Simulation summary

Q: What does DFT (r2SCAN) give for an H atom (neighbours Ga at 1.58 Å (which has 3 O); nearest O at 2.44 and 2.61 Å) at an O vacancy holding one H (charge 0; as H on metal; the missing O was bonded to 1 In, 2 Ga and 1 Zn; nearest metals Ga at 1.8 Å, In at 2.5 Å, Ga at 2.6 Å, Zn at 2.6 Å and Zn at 3.3 Å) in low-density a-InGaZnO4 (ρ = 5.53 g/cm³) (remark: a learned potential made the glass; it may ionize in a larger cell; this form is never the stable one in HSE06)?
A: The site-projected s spin magnetisation (PAW sphere) is 0.004 electrons.

Q: What does r2SCAN+rVV10 give for an N atom (in C12H34HfN4; bonded to H, 2 C and Hf; donating an H bond to O; N-C 1.48 Å, N-Hf 2.30 Å) of reacted Hf(NEtMe)4 (turned into C12H34HfN4 (with H2 from the slab, on O)) on α-cristobalite SiO2 (101) with silanol number αOH = 4.9 nm⁻² (single silanols) (coverage 0.61 per nm²) (remark: other products may be lower)?
A: The bond length d(N-H) is 1.06 angstrom, the H···O distance as donor D in D–H···O is 1.64 angstrom and the height above the topmost non-hydrogen atom of the adsorbate-free surface is 1.8 angstrom.